r2SCAN+rVV10 gives the band of the Si-O stretch of OH bonded to Si (mixed with the motion of the slab's own bonds; bend of OH bonded to Si; the lower in wavenumber of 2 such; 2 modes per cell) at the reacting site after the step Mg-O-H* + HfCl4 → Mg-O-HfCl3* + HCl (earlier: MgCp2 binds at O-H and loses Cp as CpH, then H2O replaces the grafted group's Cp with OH, releasing CpH) on α-cristobalite SiO2(101) slab bearing 4.9 single silanols (≡Si-OH) per square nanometer of surface (1.6 nm² per periodic cell) (remark: not checked against measurements; the product may have lower forms) an infrared intensity per cell for polarization perpendicular to the surface of 140 km/mol.
rev-vdW-DF2 gives the band of the bend of SiH bonded to Ge and two Si (2 modes per cell) at the reacting site after the step GeH3* → GeH* + H2(g) (at two bonded surface atoms (Ge-GeH3 and Ge-H)) on otherwise hydrogen-covered silicon (110) face (1.3 nm² per periodic cell) (remark: not checked against measurements; the product may have lower forms) an infrared intensity per cell for polarization perpendicular to the surface of 0.9 km/mol.